Simulation summary

| Crystal | Symmetry | Case | Theory | Remark | Result |
|---|---|---|---|---|---|
| GeIrLa | I4_1md, #109 | +0.8% axial strain in the [001] direction | GGA-PBEsol | - | volume 22.1 Å³ per atom |
| FeMnNiPt | Pmmm, #47 | - | GGA-PBE | - | density of states within about 0.2 eV of the Fermi level 1.078 states/eV per atom; mean Fermi velocity 2.930 10⁵ m/s; spin polarisation near the Fermi level -42.05 %; largest spin moment on one atom 3.235 μB |
| FeInO3 | R-3, #148 | - | GGA-PBE | - | magnetic moment 0.00 μB per atom |
| VNb2TaO8 | P2/m | -1.5% biaxial strain in the (100) plane, other dimensions held | GGA-PBE | doubtful | magnetic moment 0.20 μB per atom |